Calculated properties

r2SCAN+U predicts that FeO6V2 [C2/c] has a modulus of rigidity of 17.7 GPa, a Young's modulus of elasticity of 48.6 GPa, a Poisson's ratio of 0.37, a ρ of 3.43 g/cc, a bulk modulus B of 61.6 GPa and a universal elastic anisotropy (A_U) of 5.4.

DFT (r2SCAN) gives Ce2Fe12P7 [P-6] a modulus of rigidity of 113 GPa, a Young's modulus of elasticity of 269 GPa, a Poisson's ratio of 0.19, a ρ of 7.40 g/cc, a bulk modulus B of 142 GPa and a universal elastic anisotropy (A_U) of 0.05.

DFT (r2SCAN) predicts that BiPt3Sn2 [Cmcm] has a modulus of rigidity of 40.7 GPa, a Young's modulus of elasticity of 111 GPa, a Poisson's ratio of 0.36, a ρ of 13.5 g/cc, a bulk modulus B of 132 GPa and a universal elastic anisotropy (A_U) of 0.87.

DFT (r2SCAN) predicts that CoRuTaZn [F-43m] has a modulus of rigidity of 104 GPa, a Young's modulus of elasticity of 269 GPa, a Poisson's ratio of 0.30, a ρ of 12.4 g/cc, a bulk modulus B of 219 GPa and a universal elastic anisotropy (A_U) of 0.24.